Simulation summary

Within r²SCAN+rVV10, Al2S2ICl (space group Cm) is found to have an electron density of states mass of 2.1 m_e, an effective density of conduction states at 300 K of 7.7e+19 per cm³, a distance to the next conduction band of 0.69 eV, a hole mass of 0.76 m_e, a hole density of states mass of 3.7 m_e and an effective density of valence states at 300 K of 1.8e+20 per cm³.
Within r²SCAN+rVV10, Hf2Te3Se (space group P-3m1) is found to have an energy of formation of -1.1 eV per atom.
TiTaPd (space group P4/nmm) was studied in DFT (r2SCAN), where its colour CIELAB (L*) equals 82, its colour CIELAB (a*) equals -3, its colour CIELAB (b*) equals 4 and its colour CIELAB (C*) equals 5.
RaMn2Cm2O7 (space group I4/mmm) was studied in r²SCAN+U, where its states at the Fermi level equals 0.078 per eV per atom.
Ba2Ti2O5 (space group P4/mmm) was studied in r²SCAN+U, where its nearest neighbours (Ti–O) equals 1.97 Å and its nearest neighbours (Ba–O) equals 2.81 Å.
AgPtIO6 (space group P-31c) was studied in r²SCAN with spin–orbit coupling, where its valence spin splitting equals 0.00 meV, its valence spin splitting coefficient α equals 0.00 eV Å, its conduction spin splitting equals 0.00 meV and its conduction spin splitting coefficient α equals 0.00 eV Å.
Within r²SCAN+U, perovskite NdNiO3 (space group Pnma) is found to have an interband ε2 (3 eV) of 2.9 and an interband ε2 (5 eV) of 1.2.
Within r²SCAN+U+rVV10, Cr3SeI7 (space group P3m1) is found to have a volume of 32 Å³ per atom.
Ti2AuIn (space group P4/mmm) was studied in DFT (r2SCAN), where its sizes of spin moments (with spin-orbit coupling, Ti) equals 0.90 μB and its net spin moment (with spin-orbit coupling) equals 2.22 μB per formula unit.
Within DFT (r2SCAN), YCuC (space group C2/m) is found to have a shear modulus of 37.8 GPa, a Young's modulus of 101 GPa, a Poisson ratio of 0.34, a density of 5.95 g/cm³, a hydrostatic bulk modulus of 96.0 GPa and a universal anisotropy index of 2.2.
Within DFT (r2SCAN), U3Ni4P4 (space group Immm) is found to have a volume of 16 Å³ per atom.
Within r²SCAN+U, YCu3Co4O12 (space group Im-3) is found to have a nearest neighbours (Cu–O) of 1.85 Å, a nearest neighbours (Co–O) of 1.90 Å and a nearest neighbours (Y–O) of 2.49 Å.